Computed values

BeMgZn2S4 (space group P-42m), -1.5% biaxial strain in the (100) plane, other dimensions held | HSE06 | calculated band gap E_g: 4.25 eV
Zr2SiP3 (space group P-4m2) | PBEsol | ρ: 5.140 g cm⁻³ | average nearest-neighbor distance: 2.596 Å | lattice parameter along the a axis: 3.494 Å | c-axis lattice parameter: 8.028 Å | Zr-site bond length averaged over the 9 nearest neighbours: 2.718 Å
Ba2PbSiSe6 (space group C2) | PBEsol (remark: doubtful: the cell and its end members may not have kept one structure) | ΔE_mix vs. C2/m BaSiSe3 and C2/m BaPbSe3: 48.23 meV/atom
ordered WS0.75Se1.25 (space group P3m1) | r2SCAN+D3(BJ) | calculated band gap E_g: 0.64 eV
B11 TiAu, +2.4% uniaxial strain along [001] | rev-vdW-DF2 | near-Fermi-level density of states (DOS, window half-width ≈ 0.2 eV): 0.527 states/eV per atom | mean magnitude of the group velocity on the Fermi surface: 4.324 10⁵ m/s | strain-induced change in total energy: 3.400 meV/atom | applied uniaxial stress (σ > 0 for tension): 2.489 GPa
AlB2-type magnesium diboride | LDA | lowest zone-centre optic mode frequency (negative when imaginary): 347.8 cm-1
Ir2Cu2Ni (space group C2/m) | PBEsol (remark: doubtful: it relaxed to a cell whose proportions differ from the given one's by over 8%) | lowest zone-centre optic mode frequency (negative when imaginary): 70.51 cm-1
Sc3Ru2Si (space group P4/mmm) | PBEsol | average volume per atom: 16.2 Å^3/atom
Ta3TiRh2 (space group P4mm) | r2SCAN | ρ: 13.50 g cm⁻³ | average nearest-neighbor distance: 2.743 Å | lattice parameter along the a axis: 3.184 Å | c-axis lattice parameter: 9.662 Å | mean radius of the first coordination shell around the tantalum site: 2.943 Å
Au3NbTe4 (space group P-43m) | LDA | average electron effective mass: 1.08 mₑ
MgHg2Se3 (space group Cmc2_1) | PET-OMAD-S (machine-learned potential) | arithmetic mean of the Voigt and Reuss shear moduli: 12.14 GPa | Young's modulus (Voigt–Reuss–Hill average): 33.60 GPa | highest Gamma-point phonon wavenumber of the calculated cell: 271.6 cm-1 | Poisson's ratio ν_H in the Hill approximation: 0.384 | polycrystalline P-wave velocity: 3.128 km/s | transverse elastic wave velocity in the polycrystal: 1.358 km/s
TiNbWAg (space group Pmmm), on the lattice of TiNbWRu | TM | near-Fermi-level density of states (DOS, window half-width ≈ 0.2 eV): 0.834 states/eV per atom | mean magnitude of the group velocity on the Fermi surface: 3.911 10⁵ m/s